DFT results

GaAs (gallium monoarsenide) (F-43m), F interstitial at the As-core 90° Shockley partial dislocation, Burgers vector 1/6⟨112⟩, line along ⟨110⟩, glide plane (111), core structure: glide set, with the double-period reconstruction, one defect per 16.0 Å of line by r2SCAN => distance from F to its nearest atom (in the bulk, charge -1) 2.30 Å, Löwdin charge of F (in the bulk, charge -1) -0.52 e
GaSb (gallium(III) antimonide) (F-43m), F interstitial at the Ga-core 90° Shockley partial dislocation, Burgers vector 1/6⟨112⟩, line along ⟨110⟩, glide plane (111), core structure: glide set, with the double-period reconstruction, one defect per 17.3 Å of line by r2SCAN => distance from F to its nearest atom (in the bulk, charge -1) 2.02 Å, Löwdin charge of F (in the bulk, charge -1) -0.56 e
SiC (F-43m), interstitial F at the C core of the Lomer edge dislocation, Burgers vector 1/2⟨110⟩, line along ⟨110⟩, glide plane (001), core structure: 5/7 ring, one defect per 12.3 Å of line by r2SCAN (remark: the crystal between the cell's cores is strongly sheared) => distance from F to its nearest atom (at the core, charge +1) 1.71 Å, Löwdin charge of F (at the core, charge +1) -0.41 e, distance of its best site from the core's centre (charge +1) 3.2 Å, excess Voronoi volume of its best site in the clean core (charge +1) 6.2 %